Relaxed structures from a DFT study of these cases:
- a 2-atom Au cluster on bare RuAl(110)
- a single Au adatom on bare RuAl(110)
- a 3-atom Au cluster on bare RuAl(110)
- a 4-atom Au cluster on bare RuAl(110)
- a 5-atom Au cluster on bare RuAl(110)
- a 6-atom Au cluster on bare RuAl(110)

They can include metastable forms and reference structures, such as a clean host or a free molecule. Learned potentials proposed many of the starting structures, and made any amorphous part.

A slab (Al32Au3Ru32), relaxed in PBEsol with the first 32 atoms held:
67
Lattice="11.9071 0 0 -5.9535 8.4196 0 0 0 24.8" pbc="T T F"
Al 1.488 0 2
Al 4.465 0 2
Al 7.442 0 2
Al 10.419 0 2
Ru 0 2.105 2
Ru 2.977 2.105 2
Ru 5.954 2.105 2
Ru 8.93 2.105 2
Al -1.488 4.21 2
Al 1.488 4.21 2
Al 4.465 4.21 2
Al 7.442 4.21 2
Ru -2.977 6.315 2
Ru 0 6.315 2
Ru 2.977 6.315 2
Ru 5.954 6.315 2
Ru 0 0 4.105
Ru 2.977 0 4.105
Ru 5.954 0 4.105
Ru 8.93 0 4.105
Al -1.488 2.105 4.105
Al 1.488 2.105 4.105
Al 4.465 2.105 4.105
Al 7.442 2.105 4.105
Ru -2.977 4.21 4.105
Ru 0 4.21 4.105
Ru 2.977 4.21 4.105
Ru 5.954 4.21 4.105
Al -4.465 6.315 4.105
Al -1.488 6.315 4.105
Al 1.488 6.315 4.105
Al 4.465 6.315 4.105
Al 1.487 0.002 6.168
Al 7.443 0.002 6.167
Al 10.419 0.003 6.207
Ru -0.005 2.107 6.193
Ru 2.982 2.103 6.193
Ru 5.948 2.103 6.193
Ru 8.936 2.107 6.193
Al -1.488 4.211 6.18
Al 1.49 4.208 6.168
Al 4.465 4.207 6.207
Al 7.441 4.208 6.168
Ru -2.973 6.314 6.193
Ru -0.003 6.315 6.193
Ru 2.975 6.315 6.201
Ru 5.955 6.315 6.201
Al -1.489 8.418 6.181
Ru 0.019 4.213 8.249
Ru 8.914 4.213 8.249
Ru -2.997 8.417 8.249
Ru 0.02 8.418 8.249
Ru 0.025 0.042 8.31
Ru 8.905 0.044 8.308
Al -1.488 2.127 8.336
Al 1.488 2.105 8.291
Al 4.464 2.082 8.337
Al 7.443 2.108 8.292
Ru 2.952 4.168 8.309
Ru 5.976 4.167 8.308
Al -1.487 6.317 8.321
Al 1.494 6.315 8.297
Al 4.465 6.315 8.266
Al 7.436 6.313 8.297
Au 4.466 4.853 10.381
Au 4.463 7.779 10.381
Au 4.465 6.316 12.548

A slab (Al32Au3Ru32), relaxed in PBEsol with the first 32 atoms held:
67
Lattice="11.9071 0 0 -5.9535 8.4196 0 0 0 24.8" pbc="T T F"
Al 1.488 0 2
Al 4.465 0 2
Al 7.442 0 2
Al 10.419 0 2
Ru 0 2.105 2
Ru 2.977 2.105 2
Ru 5.954 2.105 2
Ru 8.93 2.105 2
Al -1.488 4.21 2
Al 1.488 4.21 2
Al 4.465 4.21 2
Al 7.442 4.21 2
Ru -2.977 6.315 2
Ru 0 6.315 2
Ru 2.977 6.315 2
Ru 5.954 6.315 2
Ru 0 0 4.105
Ru 2.977 0 4.105
Ru 5.954 0 4.105
Ru 8.93 0 4.105
Al -1.488 2.105 4.105
Al 1.488 2.105 4.105
Al 4.465 2.105 4.105
Al 7.442 2.105 4.105
Ru -2.977 4.21 4.105
Ru 0 4.21 4.105
Ru 2.977 4.21 4.105
Ru 5.954 4.21 4.105
Al -4.465 6.315 4.105
Al -1.488 6.315 4.105
Al 1.488 6.315 4.105
Al 4.465 6.315 4.105
Al 1.481 0.001 6.176
Al 10.432 0.002 6.205
Ru 0.009 2.108 6.196
Ru 2.977 2.105 6.194
Ru 5.944 2.102 6.196
Ru 8.93 2.105 6.203
Al -1.49 4.213 6.168
Al 1.499 4.213 6.18
Al 4.473 4.209 6.175
Al 7.429 4.208 6.205
Ru -2.983 6.312 6.188
Ru 0 6.315 6.186
Ru 2.983 6.317 6.188
Ru 5.954 6.315 6.199
Al -1.499 8.417 6.18
Al 1.49 8.417 6.168
Ru -0.001 4.257 8.239
Ru 0.001 8.372 8.239
Ru 0.003 0.005 8.342
Ru 2.937 0.009 8.256
Al 7.434 2.027 8.268
Al 1.481 2.141 8.319
Al 4.473 2.069 8.319
Al -1.481 2.183 8.268
Ru 3.017 4.201 8.256
Ru 5.951 4.205 8.342
Ru -2.974 4.276 8.273
Al -1.516 6.341 8.302
Al 1.516 6.288 8.302
Al 4.493 6.299 8.32
Al 7.414 6.331 8.32
Ru 2.973 8.353 8.273
Au 10.318 0.802 10.341
Au 7.543 3.408 10.341
Au 8.93 2.104 12.117

A slab (Al32Au3Ru32, net moment 0.6 μB), relaxed in r2SCAN+rVV10 with the first 32 atoms held:
67
Lattice="11.9071 0 0 -5.9535 8.4196 0 0 0 24.8" pbc="T T F"
Al 1.488 0 2
Al 4.465 0 2
Al 7.442 0 2
Al 10.419 0 2
Ru 0 2.105 2
Ru 2.977 2.105 2
Ru 5.954 2.105 2
Ru 8.93 2.105 2
Al -1.488 4.21 2
Al 1.488 4.21 2
Al 4.465 4.21 2
Al 7.442 4.21 2
Ru -2.977 6.315 2
Ru 0 6.315 2
Ru 2.977 6.315 2
Ru 5.954 6.315 2
Ru 0 0 4.105
Ru 2.977 0 4.105
Ru 5.954 0 4.105
Ru 8.93 0 4.105
Al -1.488 2.105 4.105
Al 1.488 2.105 4.105
Al 4.465 2.105 4.105
Al 7.442 2.105 4.105
Ru -2.977 4.21 4.105
Ru 0 4.21 4.105
Ru 2.977 4.21 4.105
Ru 5.954 4.21 4.105
Al -4.465 6.315 4.105
Al -1.488 6.315 4.105
Al 1.488 6.315 4.105
Al 4.465 6.315 4.105
Al 1.487 0.002 6.186
Al 4.469 0.003 6.179
Al 7.439 0.01 6.163
Ru -0.007 2.102 6.214
Ru 2.983 2.106 6.209
Ru 5.947 2.109 6.214
Ru 8.936 2.104 6.21
Al -1.485 4.206 6.179
Al 1.486 4.2 6.163
Al 4.469 4.211 6.214
Al 7.441 4.208 6.186
Ru -2.958 6.315 6.189
Ru -0.003 6.314 6.196
Ru 2.951 6.315 6.174
Ru 5.963 6.315 6.207
Al 4.47 8.418 6.214
Al 4.342 6.315 8.193
Ru 3.002 0.001 8.278
Ru 8.871 0.03 8.321
Al -1.467 2.118 8.323
Al 1.473 2.063 8.286
Al 4.485 2.093 8.323
Al 7.426 2.147 8.286
Ru -2.95 4.209 8.278
Ru 0.029 4.222 8.271
Ru 2.916 4.182 8.322
Al -4.391 6.314 8.274
Al -1.473 6.316 8.299
Al 1.498 6.317 8.286
Ru 0.028 8.408 8.272
Ru 5.98 4.246 8.358
Ru -5.926 8.383 8.359
Au 5.782 6.316 10.216
Au 10.429 0.436 10.471
Au 4.475 3.777 10.471

A slab (Al32Au3Ru32), relaxed in RPBE with the first 32 atoms held:
67
Lattice="11.9071 0 0 -5.9535 8.4196 0 0 0 24.8" pbc="T T F"
Al 1.488 0 2
Al 4.465 0 2
Al 7.442 0 2
Al 10.419 0 2
Ru 0 2.105 2
Ru 2.977 2.105 2
Ru 5.954 2.105 2
Ru 8.93 2.105 2
Al -1.488 4.21 2
Al 1.488 4.21 2
Al 4.465 4.21 2
Al 7.442 4.21 2
Ru -2.977 6.315 2
Ru 0 6.315 2
Ru 2.977 6.315 2
Ru 5.954 6.315 2
Ru 0 0 4.105
Ru 2.977 0 4.105
Ru 5.954 0 4.105
Ru 8.93 0 4.105
Al -1.488 2.105 4.105
Al 1.488 2.105 4.105
Al 4.465 2.105 4.105
Al 7.442 2.105 4.105
Ru -2.977 4.21 4.105
Ru 0 4.21 4.105
Ru 2.977 4.21 4.105
Ru 5.954 4.21 4.105
Al -4.465 6.315 4.105
Al -1.488 6.315 4.105
Al 1.488 6.315 4.105
Al 4.465 6.315 4.105
Al 1.481 0.001 6.242
Al 4.468 0.002 6.23
Al 7.444 0.009 6.22
Al -1.486 4.208 6.23
Al 1.491 4.201 6.219
Al 7.434 4.209 6.242
Ru -2.962 6.315 6.234
Ru -0.002 6.314 6.241
Ru 2.958 6.315 6.225
Al 10.423 -0.001 6.27
Ru -0.007 2.103 6.257
Ru 2.982 2.104 6.252
Ru 5.947 2.108 6.257
Ru 8.935 2.106 6.252
Al 4.47 4.211 6.27
Ru 5.96 6.315 6.257
Al 4.359 6.315 8.315
Ru 2.996 0 8.364
Ru 8.885 0.032 8.422
Al -1.468 2.127 8.426
Al 1.473 2.067 8.393
Al 4.485 2.084 8.426
Al 7.426 2.143 8.393
Ru -2.957 4.21 8.365
Ru 0.03 4.226 8.358
Ru 2.931 4.179 8.423
Al -4.405 6.314 8.385
Al -1.475 6.315 8.411
Al 1.506 6.316 8.399
Ru 0.029 8.404 8.358
Ru 5.966 4.236 8.467
Ru 5.966 8.393 8.468
Au 5.802 6.315 10.412
Au 10.435 0.522 10.658
Au 4.481 3.689 10.658

A slab (Al32Au3Ru32, net moment 0.7 μB), relaxed in r2SCAN+rVV10 with the first 32 atoms held:
67
Lattice="11.9071 0 0 -5.9535 8.4196 0 0 0 24.8" pbc="T T F"
Al 1.488 0 2
Al 4.465 0 2
Al 7.442 0 2
Al 10.419 0 2
Ru 0 2.105 2
Ru 2.977 2.105 2
Ru 5.954 2.105 2
Ru 8.93 2.105 2
Al -1.488 4.21 2
Al 1.488 4.21 2
Al 4.465 4.21 2
Al 7.442 4.21 2
Ru -2.977 6.315 2
Ru 0 6.315 2
Ru 2.977 6.315 2
Ru 5.954 6.315 2
Ru 0 0 4.105
Ru 2.977 0 4.105
Ru 5.954 0 4.105
Ru 8.93 0 4.105
Al -1.488 2.105 4.105
Al 1.488 2.105 4.105
Al 4.465 2.105 4.105
Al 7.442 2.105 4.105
Ru -2.977 4.21 4.105
Ru 0 4.21 4.105
Ru 2.977 4.21 4.105
Ru 5.954 4.21 4.105
Al -4.465 6.315 4.105
Al -1.488 6.315 4.105
Al 1.488 6.315 4.105
Al 4.465 6.315 4.105
Al 1.488 0.002 6.172
Al 7.442 0.002 6.172
Al 10.419 0.003 6.212
Ru -0.006 2.106 6.196
Ru 2.982 2.104 6.196
Ru 5.948 2.104 6.196
Ru 8.936 2.106 6.196
Al -1.488 4.211 6.186
Al 1.489 4.208 6.172
Al 4.465 4.207 6.212
Al 7.442 4.208 6.173
Ru -2.973 6.315 6.196
Ru -0.004 6.315 6.196
Ru 2.977 6.315 6.208
Ru 5.953 6.315 6.208
Al -1.488 8.419 6.187
Ru 0.027 0.043 8.337
Ru 8.904 0.044 8.336
Al -1.488 2.128 8.318
Al 1.488 2.105 8.271
Al 4.465 2.081 8.318
Al 7.442 2.107 8.272
Ru 0.02 4.213 8.278
Ru 2.951 4.167 8.336
Ru 5.978 4.167 8.336
Ru 8.912 4.213 8.278
Al -1.488 6.316 8.307
Al 1.491 6.315 8.277
Al 4.465 6.315 8.263
Al 7.44 6.313 8.277
Ru -2.998 8.417 8.278
Ru 0.021 8.418 8.278
Au 4.465 4.852 10.405
Au 4.464 7.779 10.405
Au 4.465 6.316 12.581

A slab (Al32Au3Ru32), relaxed in RPBE with the first 32 atoms held:
67
Lattice="11.9071 0 0 -5.9535 8.4196 0 0 0 24.8" pbc="T T F"
Al 1.488 0 2
Al 4.465 0 2
Al 7.442 0 2
Al 10.419 0 2
Ru 0 2.105 2
Ru 2.977 2.105 2
Ru 5.954 2.105 2
Ru 8.93 2.105 2
Al -1.488 4.21 2
Al 1.488 4.21 2
Al 4.465 4.21 2
Al 7.442 4.21 2
Ru -2.977 6.315 2
Ru 0 6.315 2
Ru 2.977 6.315 2
Ru 5.954 6.315 2
Ru 0 0 4.105
Ru 2.977 0 4.105
Ru 5.954 0 4.105
Ru 8.93 0 4.105
Al -1.488 2.105 4.105
Al 1.488 2.105 4.105
Al 4.465 2.105 4.105
Al 7.442 2.105 4.105
Ru -2.977 4.21 4.105
Ru 0 4.21 4.105
Ru 2.977 4.21 4.105
Ru 5.954 4.21 4.105
Al -4.465 6.315 4.105
Al -1.488 6.315 4.105
Al 1.488 6.315 4.105
Al 4.465 6.315 4.105
Al 1.486 0.001 6.224
Al 4.465 -0.001 6.235
Al 7.445 0.001 6.225
Ru -0.005 2.106 6.241
Ru 2.982 2.104 6.241
Ru 5.949 2.104 6.241
Ru 8.936 2.106 6.241
Al -1.488 4.211 6.235
Al 1.491 4.209 6.224
Al 7.439 4.209 6.225
Ru -2.973 6.315 6.242
Ru -0.003 6.315 6.242
Al 10.419 0.002 6.27
Al 4.465 4.208 6.269
Ru 2.98 6.315 6.26
Ru 5.95 6.315 6.26
Ru 0.023 0.037 8.433
Ru 8.908 0.037 8.433
Al -1.488 2.125 8.429
Al 1.488 2.105 8.382
Al 4.465 2.084 8.429
Al 7.442 2.106 8.382
Ru 0.017 4.212 8.366
Ru 2.955 4.173 8.433
Ru 5.975 4.173 8.433
Ru 8.915 4.212 8.366
Al -1.488 6.316 8.422
Al 1.49 6.315 8.391
Al 4.465 6.315 8.417
Al 7.44 6.314 8.391
Ru -2.994 8.417 8.366
Ru 0.017 8.418 8.366
Au 4.465 4.811 10.605
Au 4.465 7.82 10.605
Au 4.465 6.316 12.839

A slab (Al32Au4Ru32), relaxed in PBEsol with the first 32 atoms held:
68
Lattice="11.9071 0 0 -5.9535 8.4196 0 0 0 24.8" pbc="T T F"
Al 1.488 0 2
Al 4.465 0 2
Al 7.442 0 2
Al 10.419 0 2
Ru 0 2.105 2
Ru 2.977 2.105 2
Ru 5.954 2.105 2
Ru 8.93 2.105 2
Al -1.488 4.21 2
Al 1.488 4.21 2
Al 4.465 4.21 2
Al 7.442 4.21 2
Ru -2.977 6.315 2
Ru 0 6.315 2
Ru 2.977 6.315 2
Ru 5.954 6.315 2
Ru 0 0 4.105
Ru 2.977 0 4.105
Ru 5.954 0 4.105
Ru 8.93 0 4.105
Al -1.488 2.105 4.105
Al 1.488 2.105 4.105
Al 4.465 2.105 4.105
Al 7.442 2.105 4.105
Ru -2.977 4.21 4.105
Ru 0 4.21 4.105
Ru 2.977 4.21 4.105
Ru 5.954 4.21 4.105
Al -4.465 6.315 4.105
Al -1.488 6.315 4.105
Al 1.488 6.315 4.105
Al 4.465 6.315 4.105
Ru -0.021 2.105 6.196
Ru 2.977 2.105 6.214
Ru 5.975 2.105 6.196
Ru 8.93 2.105 6.197
Al -1.49 4.214 6.169
Al 1.48 4.211 6.19
Al 4.474 4.211 6.19
Al 7.444 4.214 6.169
Ru -2.977 6.318 6.197
Ru 0 6.315 6.198
Ru 2.977 6.311 6.197
Ru 5.954 6.315 6.198
Al -4.473 8.418 6.191
Al -1.48 8.419 6.19
Al 1.491 8.416 6.169
Al 4.463 8.416 6.169
Ru 8.931 0.006 8.237
Al 1.469 2.106 8.239
Al 4.485 2.107 8.238
Ru 8.93 4.203 8.237
Al -1.489 2.105 8.331
Al 7.443 2.104 8.331
Ru -0.021 4.235 8.286
Ru 5.976 4.235 8.287
Ru 2.976 4.307 8.305
Al -1.482 6.292 8.325
Al 1.481 6.338 8.325
Al 4.473 6.337 8.325
Al 7.435 6.293 8.325
Ru -2.976 8.323 8.306
Ru 0.02 8.395 8.286
Ru 5.932 8.395 8.287
Au 1.545 0.713 10.385
Au 4.409 0.714 10.385
Au 1.545 3.501 10.386
Au 4.409 3.503 10.386

A slab (Al32Au4Ru32), relaxed in PBEsol with the first 32 atoms held:
68
Lattice="11.9071 0 0 -5.9535 8.4196 0 0 0 24.8" pbc="T T F"
Al 1.488 0 2
Al 4.465 0 2
Al 7.442 0 2
Al 10.419 0 2
Ru 0 2.105 2
Ru 2.977 2.105 2
Ru 5.954 2.105 2
Ru 8.93 2.105 2
Al -1.488 4.21 2
Al 1.488 4.21 2
Al 4.465 4.21 2
Al 7.442 4.21 2
Ru -2.977 6.315 2
Ru 0 6.315 2
Ru 2.977 6.315 2
Ru 5.954 6.315 2
Ru 0 0 4.105
Ru 2.977 0 4.105
Ru 5.954 0 4.105
Ru 8.93 0 4.105
Al -1.488 2.105 4.105
Al 1.488 2.105 4.105
Al 4.465 2.105 4.105
Al 7.442 2.105 4.105
Ru -2.977 4.21 4.105
Ru 0 4.21 4.105
Ru 2.977 4.21 4.105
Ru 5.954 4.21 4.105
Al -4.465 6.315 4.105
Al -1.488 6.315 4.105
Al 1.488 6.315 4.105
Al 4.465 6.315 4.105
Ru 0.031 2.105 6.18
Ru 2.993 2.105 6.179
Ru 5.938 2.105 6.179
Ru 8.899 2.105 6.18
Al -1.488 4.212 6.232
Al 1.491 4.219 6.169
Al 4.465 4.216 6.165
Al 7.439 4.219 6.17
Ru -2.97 6.311 6.215
Ru -0.007 6.311 6.215
Ru 2.984 6.318 6.215
Ru 5.947 6.318 6.215
Al -4.462 8.41 6.173
Al -1.488 8.414 6.162
Al 1.485 8.41 6.173
Al 4.465 8.418 6.23
Al -1.488 2.108 8.139
Ru 2.996 4.229 8.241
Ru 5.933 4.229 8.242
Ru -2.945 8.402 8.242
Ru -0.031 8.403 8.242
Ru 0.082 0.015 8.326
Ru 8.849 0.015 8.326
Al 1.59 2.1 8.287
Al 4.465 2.113 8.3
Al 7.341 2.1 8.287
Ru 0.092 4.194 8.327
Ru 8.839 4.194 8.329
Al -4.464 6.321 8.312
Al -1.488 6.271 8.341
Al 1.487 6.321 8.313
Al 4.465 6.35 8.343
Au -0.033 2.106 10.227
Au 8.964 2.106 10.227
Au -1.488 4.564 10.458
Au 4.465 8.064 10.463

A slab (Al32Au4Ru32), relaxed in PBEsol with the first 32 atoms held:
68
Lattice="11.9071 0 0 -5.9535 8.4196 0 0 0 24.8" pbc="T T F"
Al 1.488 0 2
Al 4.465 0 2
Al 7.442 0 2
Al 10.419 0 2
Ru 0 2.105 2
Ru 2.977 2.105 2
Ru 5.954 2.105 2
Ru 8.93 2.105 2
Al -1.488 4.21 2
Al 1.488 4.21 2
Al 4.465 4.21 2
Al 7.442 4.21 2
Ru -2.977 6.315 2
Ru 0 6.315 2
Ru 2.977 6.315 2
Ru 5.954 6.315 2
Ru 0 0 4.105
Ru 2.977 0 4.105
Ru 5.954 0 4.105
Ru 8.93 0 4.105
Al -1.488 2.105 4.105
Al 1.488 2.105 4.105
Al 4.465 2.105 4.105
Al 7.442 2.105 4.105
Ru -2.977 4.21 4.105
Ru 0 4.21 4.105
Ru 2.977 4.21 4.105
Ru 5.954 4.21 4.105
Al -4.465 6.315 4.105
Al -1.488 6.315 4.105
Al 1.488 6.315 4.105
Al 4.465 6.315 4.105
Al 4.473 0.002 6.171
Al 7.446 0.005 6.172
Ru -0.005 2.099 6.192
Ru 2.976 2.101 6.197
Ru 5.952 2.11 6.195
Ru 8.94 2.104 6.202
Al -1.488 4.208 6.174
Al 1.476 4.204 6.155
Al 4.459 4.205 6.2
Al 7.457 4.206 6.188
Ru -2.962 6.313 6.198
Ru -0.001 6.318 6.195
Ru 2.961 6.309 6.199
Ru 5.955 6.307 6.209
Al -4.464 8.416 6.168
Al 4.454 8.414 6.203
Ru 2.994 0.042 8.237
Ru 5.968 0.002 8.249
Ru 0.007 4.211 8.243
Al 4.45 6.3 8.249
Ru 8.918 0.024 8.328
Ru 0.006 0.073 8.275
Al -1.506 2.14 8.34
Al 1.479 2.114 8.308
Al 4.476 2.11 8.331
Al 7.462 2.087 8.311
Ru 5.989 4.135 8.298
Ru -2.982 4.216 8.315
Ru 2.928 4.178 8.293
Al -1.486 6.317 8.326
Al 1.486 6.316 8.323
Al -4.449 6.405 8.278
Au 4.436 4.834 10.367
Au 7.416 5.025 10.377
Au 4.515 7.732 10.374
Au 5.838 6.238 12.162

A slab (Al32Au4Ru32, net moment 0.3 μB), relaxed in r2SCAN+rVV10 with the first 32 atoms held:
68
Lattice="11.9071 0 0 -5.9535 8.4196 0 0 0 24.8" pbc="T T F"
Al 1.488 0 2
Al 4.465 0 2
Al 7.442 0 2
Al 10.419 0 2
Ru 0 2.105 2
Ru 2.977 2.105 2
Ru 5.954 2.105 2
Ru 8.93 2.105 2
Al -1.488 4.21 2
Al 1.488 4.21 2
Al 4.465 4.21 2
Al 7.442 4.21 2
Ru -2.977 6.315 2
Ru 0 6.315 2
Ru 2.977 6.315 2
Ru 5.954 6.315 2
Ru 0 0 4.105
Ru 2.977 0 4.105
Ru 5.954 0 4.105
Ru 8.93 0 4.105
Al -1.488 2.105 4.105
Al 1.488 2.105 4.105
Al 4.465 2.105 4.105
Al 7.442 2.105 4.105
Ru -2.977 4.21 4.105
Ru 0 4.21 4.105
Ru 2.977 4.21 4.105
Ru 5.954 4.21 4.105
Al -4.465 6.315 4.105
Al -1.488 6.315 4.105
Al 1.488 6.315 4.105
Al 4.465 6.315 4.105
Al 1.481 -0.001 6.194
Al 4.473 -0.001 6.194
Ru -0.018 2.105 6.204
Ru 2.977 2.105 6.228
Ru 5.971 2.105 6.204
Ru 8.93 2.105 6.204
Al -1.491 4.213 6.172
Al 1.481 4.21 6.194
Al 4.473 4.21 6.194
Al 7.444 4.213 6.172
Ru -2.977 6.319 6.199
Ru 0 6.315 6.196
Ru 2.977 6.311 6.199
Ru 5.954 6.315 6.196
Al 1.491 8.416 6.172
Al 4.463 8.416 6.171
Al 1.465 2.105 8.249
Al 4.489 2.106 8.249
Ru 8.931 0.009 8.264
Al -1.489 2.105 8.315
Al 7.442 2.104 8.315
Ru -0.021 4.237 8.306
Ru 5.976 4.237 8.306
Ru 8.93 4.2 8.264
Ru 2.976 4.304 8.339
Al -1.483 6.292 8.298
Al 1.482 6.338 8.299
Al 4.472 6.337 8.299
Al 7.436 6.292 8.298
Ru -2.976 8.326 8.34
Ru 0.021 8.393 8.306
Ru 5.932 8.393 8.306
Au 1.532 0.703 10.424
Au 4.421 0.704 10.424
Au 1.533 3.509 10.424
Au 4.421 3.51 10.423

A slab (Al32Au4Ru32), relaxed in RPBE with the first 32 atoms held:
68
Lattice="11.9071 0 0 -5.9535 8.4196 0 0 0 24.8" pbc="T T F"
Al 1.488 0 2
Al 4.465 0 2
Al 7.442 0 2
Al 10.419 0 2
Ru 0 2.105 2
Ru 2.977 2.105 2
Ru 5.954 2.105 2
Ru 8.93 2.105 2
Al -1.488 4.21 2
Al 1.488 4.21 2
Al 4.465 4.21 2
Al 7.442 4.21 2
Ru -2.977 6.315 2
Ru 0 6.315 2
Ru 2.977 6.315 2
Ru 5.954 6.315 2
Ru 0 0 4.105
Ru 2.977 0 4.105
Ru 5.954 0 4.105
Ru 8.93 0 4.105
Al -1.488 2.105 4.105
Al 1.488 2.105 4.105
Al 4.465 2.105 4.105
Al 7.442 2.105 4.105
Ru -2.977 4.21 4.105
Ru 0 4.21 4.105
Ru 2.977 4.21 4.105
Ru 5.954 4.21 4.105
Al -4.465 6.315 4.105
Al -1.488 6.315 4.105
Al 1.488 6.315 4.105
Al 4.465 6.315 4.105
Ru 8.93 2.105 6.244
Al -1.49 4.213 6.22
Al 7.444 4.213 6.22
Ru -2.977 6.32 6.246
Ru 0 6.315 6.246
Ru 2.977 6.31 6.246
Ru 5.954 6.315 6.246
Al 1.49 8.416 6.221
Al 4.464 8.416 6.22
Al 1.487 0.001 6.252
Al 4.467 0.001 6.252
Ru -0.014 2.105 6.255
Ru 2.977 2.105 6.281
Ru 5.968 2.105 6.255
Al 1.487 4.209 6.252
Al 4.467 4.209 6.252
Ru 8.931 0.005 8.347
Ru 8.93 4.205 8.347
Al 1.473 2.105 8.388
Al 4.481 2.106 8.388
Al 7.448 2.105 8.422
Al 10.412 2.106 8.422
Ru -0.023 4.232 8.394
Ru 5.977 4.232 8.394
Al -1.485 6.3 8.414
Al 1.485 6.33 8.415
Al 4.469 6.329 8.414
Al 7.438 6.301 8.414
Ru 0.022 8.398 8.394
Ru 5.931 8.398 8.394
Ru 2.976 4.282 8.453
Ru -2.977 8.348 8.453
Au 1.49 0.649 10.611
Au 4.464 0.651 10.611
Au 1.489 3.562 10.612
Au 4.464 3.563 10.612

A slab (Al32Au4Ru32, net moment 0.6 μB), relaxed in r2SCAN+rVV10 with the first 32 atoms held:
68
Lattice="11.9071 0 0 -5.9535 8.4196 0 0 0 24.8" pbc="T T F"
Al 1.488 0 2
Al 4.465 0 2
Al 7.442 0 2
Al 10.419 0 2
Ru 0 2.105 2
Ru 2.977 2.105 2
Ru 5.954 2.105 2
Ru 8.93 2.105 2
Al -1.488 4.21 2
Al 1.488 4.21 2
Al 4.465 4.21 2
Al 7.442 4.21 2
Ru -2.977 6.315 2
Ru 0 6.315 2
Ru 2.977 6.315 2
Ru 5.954 6.315 2
Ru 0 0 4.105
Ru 2.977 0 4.105
Ru 5.954 0 4.105
Ru 8.93 0 4.105
Al -1.488 2.105 4.105
Al 1.488 2.105 4.105
Al 4.465 2.105 4.105
Al 7.442 2.105 4.105
Ru -2.977 4.21 4.105
Ru 0 4.21 4.105
Ru 2.977 4.21 4.105
Ru 5.954 4.21 4.105
Al -4.465 6.315 4.105
Al -1.488 6.315 4.105
Al 1.488 6.315 4.105
Al 4.465 6.315 4.105
Al 4.473 0.002 6.181
Al 7.442 0.004 6.176
Ru -0.004 2.098 6.19
Ru 2.977 2.101 6.196
Ru 5.951 2.113 6.198
Ru 8.938 2.103 6.199
Al -1.485 4.209 6.177
Al 1.474 4.205 6.161
Al 4.457 4.206 6.2
Al 7.458 4.207 6.19
Ru -2.963 6.314 6.201
Ru -0.001 6.319 6.198
Ru 2.964 6.311 6.208
Ru 5.952 6.306 6.22
Al -4.463 8.417 6.171
Al 4.458 8.416 6.208
Ru 2.984 0.041 8.269
Ru 5.97 -0.001 8.278
Ru 8.918 0.026 8.346
Ru 0.015 0.074 8.302
Al -1.504 2.14 8.311
Al 1.479 2.12 8.28
Al 4.475 2.101 8.308
Al 7.461 2.086 8.283
Ru 5.985 4.131 8.333
Ru 0.004 4.212 8.271
Ru 2.94 4.177 8.316
Ru 8.925 4.213 8.335
Al -1.486 6.319 8.312
Al 1.484 6.311 8.304
Al 4.448 6.306 8.257
Al -4.446 6.397 8.258
Au 4.434 4.842 10.403
Au 7.441 5.082 10.398
Au 4.514 7.745 10.406
Au 5.838 6.254 12.217

A slab (Al32Au4Ru32), relaxed in RPBE with the first 32 atoms held:
68
Lattice="11.9071 0 0 -5.9535 8.4196 0 0 0 24.8" pbc="T T F"
Al 1.488 0 2
Al 4.465 0 2
Al 7.442 0 2
Al 10.419 0 2
Ru 0 2.105 2
Ru 2.977 2.105 2
Ru 5.954 2.105 2
Ru 8.93 2.105 2
Al -1.488 4.21 2
Al 1.488 4.21 2
Al 4.465 4.21 2
Al 7.442 4.21 2
Ru -2.977 6.315 2
Ru 0 6.315 2
Ru 2.977 6.315 2
Ru 5.954 6.315 2
Ru 0 0 4.105
Ru 2.977 0 4.105
Ru 5.954 0 4.105
Ru 8.93 0 4.105
Al -1.488 2.105 4.105
Al 1.488 2.105 4.105
Al 4.465 2.105 4.105
Al 7.442 2.105 4.105
Ru -2.977 4.21 4.105
Ru 0 4.21 4.105
Ru 2.977 4.21 4.105
Ru 5.954 4.21 4.105
Al -4.465 6.315 4.105
Al -1.488 6.315 4.105
Al 1.488 6.315 4.105
Al 4.465 6.315 4.105
Al 4.473 0.003 6.227
Al 7.446 0.004 6.227
Ru -0.005 2.098 6.24
Ru 2.976 2.103 6.245
Ru 5.952 2.112 6.245
Al -1.489 4.209 6.225
Al 1.478 4.205 6.21
Ru 0 6.318 6.245
Al -4.466 8.415 6.223
Ru 8.938 2.105 6.252
Al 4.465 4.206 6.261
Al 7.451 4.208 6.25
Ru -2.965 6.314 6.252
Ru 2.967 6.309 6.261
Ru 5.951 6.308 6.269
Al 4.456 8.415 6.26
Ru 2.99 0.038 8.352
Ru 5.97 0.005 8.364
Ru 8.919 0.021 8.447
Ru 0.005 0.063 8.389
Al -1.505 2.134 8.435
Al 1.479 2.114 8.399
Al 4.477 2.111 8.424
Al 7.461 2.095 8.402
Ru -2.974 4.219 8.431
Ru 0.001 4.212 8.355
Ru 2.935 4.183 8.405
Ru 5.987 4.15 8.44
Al -1.483 6.324 8.427
Al 1.483 6.314 8.422
Al 4.453 6.305 8.397
Al -4.452 6.387 8.389
Au 4.413 4.803 10.586
Au 7.459 5.055 10.591
Au 4.521 7.785 10.598
Au 5.81 6.222 12.485
